{"compound": "kesterite Cu₂ZnSnS₄", "system": "iodine replacing sulfur, I doping level: 25%", "method": "rev-vdW-DF2", "calculated widest gap near the Fermi level [eV]": 0.584, "calculated gap between filled and empty levels [eV]": 0.000}